{"formula": "free-standing (001) slab of antipolar orthorhombic (Pbca) HfO2 with 6 cation layers", "case": "planes indexed using lattice constants 10.0, 5.2, 5.0 Å, after adsorption of 2 H2O on each face of the 52 Å² cell", "xc": "one-shot HSE06 on r²SCAN+rVV10 orbitals and geometries", "remark": "not checked against measurements; sensitive to the arrangement of H", "change in ionisation energy from the bare film (from the bulk band edge, mean of both faces) [eV]": -0.56}
{"formula": "freestanding (-111)-oriented monoclinic ZrO2 (P21/c) thin film with a thickness of 5 cation layers", "case": "H2O coverage of 6 per 44 Å² on each side", "xc": "one-shot HSE06 on r²SCAN+rVV10 orbitals and geometries", "remark": "not checked against measurements; some molecules are loosely bound and turn easily; sensitive to the arrangement of H", "change in ionisation energy from the bare film (from the bulk band edge, mean of both faces) [eV]": -0.86}